Simulation summary

Crystal, Symmetry, Theory, Static dielectric constant, lab value
PbMg2Cl6, "P-31m, #162", r²SCAN, 11.5, -
AlNb3O9, "C2/c, #15", r²SCAN, 9.0, "AlNb3O9 (phase not stated): static permittivity 170 (ceramic, 298 K, approximate, small-signal)"
Al4CO4, "Cmc21, #36", r²SCAN, 5.9, -